Computed values

Within r2SCAN on HSE06 geometries, a vacancy of O next to a vacancy of O in alpha-quartz SiO2 in P3221 (charge +1, spin 1/2, about C1 symmetry, nucleus: O with 2 Si at 1.61 to 1.62 Å, 3.41 Å from the atom with the most spin) (remark: this charge is never the stable one) is found to have a ¹⁷O quadrupole coupling constant of -5.15 MHz and an integrated spin magnetization in the atom's Voronoi volume of 0.007 electrons. The N–N complex (N_O–N_O) in monoclinic HfO2 in P2_1/c, monoclinic (charge +3, spin 1/2, on the O site with 3 Hf at a mean 2.08 Å and the O site with 3 Hf at a mean 2.08 Å, about C1 symmetry, nucleus: O with 4 Hf at 2.11 to 2.29 Å, 2.81 Å from the atom with the most spin) was studied in r2SCAN on HSE06 geometries, where its ¹⁷O quadrupole coupling constant equals 0.97 MHz and its integrated spin magnetization in the atom's Voronoi volume equals 0.018 electrons. Within r2SCAN on HSE06 geometries, an O vacancy defect (Vac_O) in theta-Al2O3 (charge -1, spin 1/2, on the O site with 3 Al at a mean 1.79 Å, about Cs symmetry, nucleus: O with 4 Al at 1.88 to 1.98 Å, 4.4 Å from the atom with the most spin, mean of 2 alike) is found to have a ¹⁷O quadrupole coupling constant of -0.43 MHz and an integrated spin magnetization in the atom's Voronoi volume of 0.032 electrons.